Within one-shot HSE06 on r²SCAN+rVV10 orbitals and geometries, a vacuum-separated ZrO2 (001) slab containing 6 cation planes and constructed from the non-centrosymmetric orthorhombic structure (space group Pca2_1) (polar direction c, 1×2 lateral cell, positive face capped with 2 OH⁻ and negative face with 2 H⁺, 2 Gd atoms on the Zr sublattice and 1 vacant O site per 53 Å² cell, dopants confined to the outermost cation layer of the negative-polarity face) (remark: not checked against measurements; includes a lasting rearrangement of the host) is found to have a solution energy (taking up bixbyite Gd2O3 and giving off monoclinic ZrO2) of -0.383 eV per Gd.